Calculations on Ag1 Cu2 Rh1 in P4/mmm with MACE-MPA-0 (machine-learned potential) yield an elastic constant C11 of 245.8 GPa, an elastic constant C12 of 38.94 GPa, an elastic constant C13 of 132.3 GPa, an elastic constant C33 of 180.4 GPa and an elastic constant C44 of 83.52 GPa.